compound & symmetry & system & theory & Ta displacement from the ideal lattice site [Å] \\
\hline
4H-carborundum & P6$_3$mc & Ta dopant on a C site ($\mathrm{Ta_{C}}$), 4H, C k site, +3 charge state, off-center Ta, resembling a vacancy–interstitial pair & r2SCAN & 1.37 \\